First-principles data

## C5H11NO5 [Cc], at 4 GPa
DD-r2SCANH results
calculated Eg: 9.19 eV

## trigonal Sn₂BiAuCu [P3m1, No. 156]
PBEsol results
density ρ: 10.19 g/cm³
average distance from each atom to its closest neighbor: 2.718 angstrom
a: 4.095 angstrom
lattice parameter c: 7.932 angstrom
average distance from the Bi site to its 11 nearest neighbors: 3.474 angstrom

## orthorhombic Sn₃Ag₂Ni₂ [Amm2, No. 38]
PET-OMat-S (machine-learned potential) results
remark: without LO-TO splitting
maximum zone-center phonon frequency (no LO-TO splitting): 194 cm⁻¹

## face-centered cubic molybdenum
AM05+SOC results
density of states N(E) averaged over approximately EF ± 0.2 eV: 1.290 states/eV per atom
⟨vF⟩: 5.253 10⁵ m/s